Calculated properties

r2SCAN+rVV10 gives the reaction B-N + HF → B-F + H-N of one molecule with one B-N bond in a-SiBCN containing 8 at.% H (Si<sub>28</sub>B<sub>24</sub>N<sub>54</sub>C<sub>8</sub>H<sub>10</sub> cell) (at one 1.44 Å bond picked for a low transition state, with the attacked B bonded to 3 N, and the leaving N to 1 H, 1 B and 1 Si at angles of 116° and 118° to the bond, in the product) (remark: the glass is a bond-switching model; the attacked bond doesn't fully break) a leaving-group distance d(B–N_lg) at the attacked B of 1.63 Å, a distance between the attacked B and the F of the molecule of 1.43 Å, a F–H distance (F from the molecule, H the transferred atom) of 2.21 Å and a N(leaving)–H(transferred) distance of 1.04 Å.
r2SCAN+rVV10 gives the reaction B-N + HF → B-F + H-N of one molecule with one B-N bond in amorphous BN with sp² bonding (in the pre-reactive complex formed at one typical 1.46 Å bond, where the B to be attacked has 3 N neighbours in the host and the leaving N binds 3 B at 121° and 129° to that bond) (remark: the glass is a bond-switching model) a leaving-group distance d(B–N_lg) at the attacked B of 1.46 Å, a distance between the attacked B and the F of the molecule of 2.56 Å, a F–H distance (F from the molecule, H the transferred atom) of 0.96 Å and a N(leaving)–H(transferred) distance of 3.65 Å.